Computed values

D022 TaPd3 in I4/mmm, #139
functional: r²SCAN
remark: metallic, and in good metals electrons carry most of the heat
electronic thermal conductivity κ_e at room temperature estimated using the Wiedemann-Franz law: 74 W/m·K
K/μ: 2.50
P-wave velocity V_P: 5.09 km s⁻¹
S-wave velocity V_S: 2.60 km s⁻¹
average elastic wave velocity v_m: 2.91 km s⁻¹
θ_Debye: 350 K
minimum lattice thermal conductivity: 0.93 W/m·K

Mg2TiSn in P4/mmm, #123
functional: r²SCAN
remark: metallic, and in good metals electrons carry most of the heat
electronic thermal conductivity κ_e at room temperature estimated using the Wiedemann-Franz law: 41 W/m·K
K/μ: 1.29
P-wave velocity V_P: 5.55 km s⁻¹
S-wave velocity V_S: 3.42 km s⁻¹
average elastic wave velocity v_m: 3.78 km s⁻¹
θ_Debye: 414 K
minimum lattice thermal conductivity: 0.93 W/m·K

Ti3CuO in Cmcm, #63
functional: r²SCAN
remark: metallic, and in good metals electrons carry most of the heat
electronic thermal conductivity κ_e at room temperature estimated using the Wiedemann-Franz law: 8.3 W/m·K
K/μ: 1.84
P-wave velocity V_P: 7.21 km s⁻¹
S-wave velocity V_S: 4.05 km s⁻¹
average elastic wave velocity v_m: 4.51 km s⁻¹
θ_Debye: 571 K
minimum lattice thermal conductivity: 1.5 W/m·K

Sc3SiSe2 in Immm, #71
functional: r²SCAN
remark: metallic, and in good metals electrons carry most of the heat
electronic thermal conductivity κ_e at room temperature estimated using the Wiedemann-Franz law: 38 W/m·K
K/μ: 1.47
P-wave velocity V_P: 6.08 km s⁻¹
S-wave velocity V_S: 3.63 km s⁻¹
average elastic wave velocity v_m: 4.02 km s⁻¹
θ_Debye: 437 K
minimum lattice thermal conductivity: 0.99 W/m·K

AlB2-type BaGa2
functional: r²SCAN
remark: metallic, and in good metals electrons carry most of the heat
electronic thermal conductivity κ_e at room temperature estimated using the Wiedemann-Franz law: 8.9 W/m·K
K/μ: 1.44
P-wave velocity V_P: 3.86 km s⁻¹
S-wave velocity V_S: 2.32 km s⁻¹
average elastic wave velocity v_m: 2.56 km s⁻¹
θ_Debye: 249 K
minimum lattice thermal conductivity: 0.50 W/m·K

SrAg2GeSi in I4mm, #107
functional: r²SCAN
remark: metallic, and in good metals electrons carry most of the heat
electronic thermal conductivity κ_e at room temperature estimated using the Wiedemann-Franz law: 64 W/m·K
K/μ: 1.77
P-wave velocity V_P: 4.47 km s⁻¹
S-wave velocity V_S: 2.54 km s⁻¹
average elastic wave velocity v_m: 2.82 km s⁻¹
θ_Debye: 305 K
minimum lattice thermal conductivity: 0.70 W/m·K

Sc3Ni4Si4 in Immm, #71
functional: r²SCAN
remark: metallic, and in good metals electrons carry most of the heat
electronic thermal conductivity κ_e at room temperature estimated using the Wiedemann-Franz law: 21 W/m·K
K/μ: 1.49
P-wave velocity V_P: 7.45 km s⁻¹
S-wave velocity V_S: 4.44 km s⁻¹
average elastic wave velocity v_m: 4.91 km s⁻¹
θ_Debye: 606 K
minimum lattice thermal conductivity: 1.6 W/m·K

Sc2MgSi2 in P4/mbm, #127
functional: r²SCAN
remark: metallic, and in good metals electrons carry most of the heat
electronic thermal conductivity κ_e at room temperature estimated using the Wiedemann-Franz law: 25 W/m·K
K/μ: 1.27
P-wave velocity V_P: 7.82 km s⁻¹
S-wave velocity V_S: 4.84 km s⁻¹
average elastic wave velocity v_m: 5.34 km s⁻¹
θ_Debye: 600 K
minimum lattice thermal conductivity: 1.4 W/m·K

MgMoRu2 in P4/mmm, #123
functional: r²SCAN
remark: metallic, and in good metals electrons carry most of the heat
electronic thermal conductivity κ_e at room temperature estimated using the Wiedemann-Franz law: 29 W/m·K
K/μ: 1.97
P-wave velocity V_P: 5.83 km s⁻¹
S-wave velocity V_S: 3.21 km s⁻¹
average elastic wave velocity v_m: 3.58 km s⁻¹
θ_Debye: 433 K
minimum lattice thermal conductivity: 1.1 W/m·K

YPdZnSi2 in I-4m2, #119
functional: r²SCAN
remark: metallic, and in good metals electrons carry most of the heat
electronic thermal conductivity κ_e at room temperature estimated using the Wiedemann-Franz law: 59 W/m·K
K/μ: 1.75
P-wave velocity V_P: 5.89 km s⁻¹
S-wave velocity V_S: 3.35 km s⁻¹
average elastic wave velocity v_m: 3.73 km s⁻¹
θ_Debye: 433 K
minimum lattice thermal conductivity: 1.1 W/m·K

Nb5Si3B in P63/mcm
functional: r²SCAN
remark: metallic, and in good metals electrons carry most of the heat
electronic thermal conductivity κ_e at room temperature estimated using the Wiedemann-Franz law: 19 W/m·K
K/μ: 1.56
P-wave velocity V_P: 7.52 km s⁻¹
S-wave velocity V_S: 4.42 km s⁻¹
average elastic wave velocity v_m: 4.90 km s⁻¹
θ_Debye: 594 K
minimum lattice thermal conductivity: 1.5 W/m·K

LiRh in P-6m2, #187
functional: r²SCAN
remark: metallic, and in good metals electrons carry most of the heat
electronic thermal conductivity κ_e at room temperature estimated using the Wiedemann-Franz law: 78 W/m·K
K/μ: 2.33
P-wave velocity V_P: 5.17 km s⁻¹
S-wave velocity V_S: 2.70 km s⁻¹
average elastic wave velocity v_m: 3.02 km s⁻¹
θ_Debye: 381 K
minimum lattice thermal conductivity: 1.1 W/m·K

Sc3NiRu2 in Cmmm, #65
functional: r²SCAN
remark: metallic, and in good metals electrons carry most of the heat
electronic thermal conductivity κ_e at room temperature estimated using the Wiedemann-Franz law: 110 W/m·K
K/μ: 2.20
P-wave velocity V_P: 5.74 km s⁻¹
S-wave velocity V_S: 3.06 km s⁻¹
average elastic wave velocity v_m: 3.42 km s⁻¹
θ_Debye: 403 K
minimum lattice thermal conductivity: 1.0 W/m·K

ZrIrIn5 in P4/mmm, #123
functional: r²SCAN
remark: metallic, and in good metals electrons carry most of the heat
electronic thermal conductivity κ_e at room temperature estimated using the Wiedemann-Franz law: 26 W/m·K
K/μ: 2.67
P-wave velocity V_P: 3.96 km s⁻¹
S-wave velocity V_S: 1.98 km s⁻¹
average elastic wave velocity v_m: 2.22 km s⁻¹
θ_Debye: 237 K
minimum lattice thermal conductivity: 0.56 W/m·K

dicalcium nitride in R-3m, #166
functional: r2SCAN+rVV10
remark: metallic, and in good metals electrons carry most of the heat
electronic part of the thermal conductivity (WF law, r2SCAN, 300 K): 74 W/m·K
K/μ: 2.30
P-wave velocity V_P: 5.18 km s⁻¹
S-wave velocity V_S: 2.72 km s⁻¹
average elastic wave velocity v_m: 3.04 km s⁻¹
θ_Debye: 315 K
minimum lattice thermal conductivity: 0.72 W/m·K

Nb4Cu3 in P6/mmm
functional: r²SCAN
remark: metallic, and in good metals electrons carry most of the heat
electronic contribution to the thermal conductivity (WF law, PBEsol, 300 K): 17 W/m·K
K/μ: 2.52
P-wave velocity V_P: 5.60 km s⁻¹
S-wave velocity V_S: 2.85 km s⁻¹
average elastic wave velocity v_m: 3.20 km s⁻¹
θ_Debye: 384 K
minimum lattice thermal conductivity: 1.0 W/m·K